PBE0 predicts that Zn2SeS in P3m1 (4 + 4 superlattice) has a computed energy band gap of 3.05 eV.
DFT (r2SCAN) predicts that YAuSn in P63mc has a formation energy from the elements of -0.93 eV/atom.
r2SCAN+D3(BJ) gives W2NbTaS4Se4 in #6 (m/n superlattice, m = 1, n = 1) an average bond length from Ta to its 6 closest atoms of 2.510 Å and an average bond length from Nb to its 6 closest atoms of 2.515 Å.
DFT (PBE) predicts that ordered Hf0.5Ti0.5B in #26 (remark: doubtful: it includes the strain energy of another functional's geometry) has a formation energy from the elements of -0.75 eV/atom.
revPBE+D3(BJ)+SOC predicts that a 2D sheet of CdI2 (cadmium iodide) (bilayer, parallel stacking, I above subsurface I) has an EA of 3.73 eV.
PET-OMat-S (machine-learned potential) predicts that Zn3Mg3S2Se4 in #115 (m/n superlattice, m = 1, n = 1) has a polycrystalline shear modulus in the Voigt-Reuss-Hill approximation of 21.88 GPa, a Hill-averaged Young's modulus of 57.75 GPa, a Poisson's ratio νH in the Hill approximation of 0.320, a longitudinal acoustic velocity (polycrystalline average) of 4.696 km s⁻¹, a vt (polycrystal) of 2.419 km s⁻¹ and a θD from the mean sound velocity of 279.5 K.
hybrid DFT (HSE06) predicts that a sheet of InSe (two layers, turned 180°, Se over Se) has an ionisation energy of 6.18 eV.
DFT (LDA) predicts that Zn2GeSe2S2 in #111 (m/n superlattice, m = 2, n = 2) has a hole effective mass (harmonic mean over directions) of 0.344 m₀.
PET-OMat-S (machine-learned potential) predicts that NiPt2Fe in #47 has a formation energy from the elements of -0.20 eV/atom.
DFT (r2SCAN) predicts that Al2PAs in R3m (remark: doubtful: it includes the strain energy of another functional's geometry) has a formation energy from the elements of -0.68 eV/atom.
PBE+D3(BJ) predicts that Zr2SSeTe2 in #156 has a volume per atom of 25.9 A^3/atom.
DFT (LDA) predicts that Ta2ZrHfSe8 in #10 (remark: doubtful: it includes the strain energy of another functional's geometry) has a formation energy from the elements of -1.04 eV/atom.
DFT (PBE) predicts that NbNi3 in Pmmn has an electronic DOS in a window of about ±0.4 eV centered on the Fermi energy of 0.694 states/eV per atom.
DFT (PBE) gives ZnSnO3 in R3m (remark: doubtful: it includes the strain energy of another functional's geometry) a formation energy from the elements of -1.36 eV/atom.
PET-OMat-S+D3(BJ) (machine-learned potential) gives a 2D sheet of BiAsSe2Te (two monolayers in the same orientation, tellurium above bismuth) a binding energy per unit area between the two layers of 0.380 J m-2.
r2SCAN+rVV10 predicts that AlAg2Sc in #225 has an electronic DOS in a window of about ±0.4 eV centered on the Fermi energy of 0.352 states/eV per atom.